Computed values

Calculations on ZrRuP in Pnma with r²SCAN yield a density of 8.10 g/cc, an energy relative to the most stable decomposition products of -140 meV per atom, an E_coh of 6.34 eV/atom and a total DOS at the Fermi energy of 0.60 per eV per atom.

With r²SCAN, we obtain for K₂SnN₆H₁₂ in R3̄, rhombohedral a density of 2.11 g/cc, an energy relative to the most stable decomposition products of -22 meV per atom and an E_coh of 3.30 eV/atom. In experiments on K2SnN6H12 (R-3m), the density is 2.15 g/cm³ (powder).

Calculations on PdAgCd2 in P4/mmm with r²SCAN yield a density of 10.22 g/cc, an energy relative to the most stable decomposition products of 4 meV per atom, an E_coh of 2.54 eV/atom and a total DOS at the Fermi energy of 0.31 per eV per atom.

Calculations on LaGdI6 in R3 with r²SCAN yield a density of 4.48 g/cc, an energy relative to the most stable decomposition products of 16 meV per atom and an E_coh of 3.62 eV/atom.